| formula | symmetry | theory | alloy formation enthalpy from the Fm3̄m parent compounds Rb₂ZrCl₆ and Cs₂ZrCl₆ [meV atom⁻¹] |
|---|---|---|---|
| Cl6 Cs1 Rb1 Zr1 | F4̄3m, No. 216 | r2SCAN | 2.218 |